1. Hf2NiAg3 (space group P4mm): r²SCAN mean Bader effective charge QB of Hf 1.57 e, mean Bader effective charge QB of Ni -0.83 e, mean Bader effective charge QB of Ag -0.77 e
2. Lu5GaS9 (space group P-1): r²SCAN mean Bader effective charge QB of Lu 2.00 e, mean Bader effective charge QB of Ga 1.36 e, mean Bader effective charge QB of S -1.26 e
3. Hg₃UTe₂Cl₆ (space group No. 14): r2SCAN+rVV10 mean Bader effective charge QB of Hg 0.38 e, mean Bader effective charge QB of U 2.40 e, mean Bader effective charge QB of Te 0.21 e, mean Bader effective charge QB of Cl -0.66 e
4. La₅PdSe₈ (space group No. 82): r2SCAN+rVV10 mean Bader effective charge QB of La 1.81 e, mean Bader effective charge QB of Pd 0.25 e, mean Bader effective charge QB of Se -1.16 e
5. TiIrCuZn (space group I-4m2): r²SCAN mean Bader effective charge QB of Ti 1.48 e, mean Bader effective charge QB of Ir -1.47 e, mean Bader effective charge QB of Cu -0.18 e, mean Bader effective charge QB of Zn 0.17 e
6. K₂IrH₂F₈ (space group No. 14): r²SCAN mean Bader effective charge QB of K 0.92 e, mean Bader effective charge QB of Ir 2.15 e, mean Bader effective charge QB of H 0.75 e, mean Bader effective charge QB of F -0.69 e
7. Au(AsF6)F (space group P21/c): r2SCAN+rVV10 mean Bader effective charge QB of Au 1.30 e, mean Bader effective charge QB of As 3.25 e, mean Bader effective charge QB of F -0.65 e
8. FeRhPt₃ (space group No. 63): r²SCAN mean Bader effective charge QB of Fe 0.97 e, mean Bader effective charge QB of Rh 0.03 e, mean Bader effective charge QB of Pt -0.33 e
9. AgCu₄F₇ (space group No. 44): r2SCAN+U mean Bader effective charge QB of Ag 0.64 e, mean Bader effective charge QB of Cu 1.11 e, mean Bader effective charge QB of F -0.73 e
10. NbBi (space group No. 51): r2SCAN+rVV10 mean Bader effective charge QB of Nb 0.39 e, mean Bader effective charge QB of Bi -0.39 e
11. Nb₂MoCr (space group No. 74): r²SCAN mean Bader effective charge QB of Nb 0.43 e, mean Bader effective charge QB of Mo -0.54 e, mean Bader effective charge QB of Cr -0.31 e
12. YRhIr (space group No. 74): r²SCAN mean Bader effective charge QB of Y 1.70 e, mean Bader effective charge QB of Rh -0.68 e, mean Bader effective charge QB of Ir -1.02 e
13. fergusonite terbium tantalate: r²SCAN mean Bader effective charge QB of Tb 2.27 e, mean Bader effective charge QB of Ta 2.95 e, mean Bader effective charge QB of O -1.31 e
14. Mn₂As (dimanganese arsenide) (space group No. 62): r²SCAN mean Bader effective charge QB of Mn 0.65 e, mean Bader effective charge QB of As -1.29 e
15. YAuZnIn (space group No. 216): r²SCAN mean Bader effective charge QB of Y 1.65 e, mean Bader effective charge QB of Au -1.35 e, mean Bader effective charge QB of Zn -0.41 e, mean Bader effective charge QB of In 0.11 e
16. LaNi₅Sn (space group No. 194): r²SCAN mean Bader effective charge QB of La 1.39 e, mean Bader effective charge QB of Ni -0.31 e, mean Bader effective charge QB of Sn 0.14 e
17. ZrTi2Ni2Pd2As4 (space group Pm): r²SCAN mean Bader effective charge QB of Zr 1.72 e, mean Bader effective charge QB of Ti 1.44 e, mean Bader effective charge QB of Ni -0.14 e, mean Bader effective charge QB of Pd -0.44 e, mean Bader effective charge QB of As -0.86 e
18. Mn₆C₂N (space group No. 162): r²SCAN mean Bader effective charge QB of Mn 0.74 e, mean Bader effective charge QB of C -1.43 e, mean Bader effective charge QB of N -1.59 e
19. Sc₂MnFe₂ (space group No. 59): r²SCAN mean Bader effective charge QB of Sc 1.44 e, mean Bader effective charge QB of Mn -0.48 e, mean Bader effective charge QB of Fe -1.20 e
20. ZrRu₂RhB (space group No. 123): r²SCAN mean Bader effective charge QB of Zr 1.80 e, mean Bader effective charge QB of Ru -0.48 e, mean Bader effective charge QB of Rh -0.66 e, mean Bader effective charge QB of B -0.18 e
21. Ca₃Ag₂Au (space group No. 123): r²SCAN mean Bader effective charge QB of Ca 1.35 e, mean Bader effective charge QB of Ag -1.26 e, mean Bader effective charge QB of Au -1.53 e
22. C4H10Co2Cs2O12P4 (space group P21/c): r2SCAN+rVV10 mean Bader effective charge QB of Cs 0.91 e, mean Bader effective charge QB of Co 1.41 e, mean Bader effective charge QB of H 0.18 e, mean Bader effective charge QB of C -0.68 e, mean Bader effective charge QB of P 3.66 e, mean Bader effective charge QB of O -1.53 e
23. Ca₂AuSn (space group No. 38): r²SCAN mean Bader effective charge QB of Ca 1.38 e, mean Bader effective charge QB of Au -1.47 e, mean Bader effective charge QB of Sn -1.28 e
24. Ca₄Bi₂O (space group No. 11): r2SCAN+rVV10 mean Bader effective charge QB of Ca 1.41 e, mean Bader effective charge QB of Bi -2.07 e, mean Bader effective charge QB of O -1.49 e